According to rVV10, Au(Pt) (site 1 of 2) in WMoPt₂ [Pmm2] (6.25% Au) has a density of states within about 0.4 eV of the Fermi level of 0.654 states/eV per atom.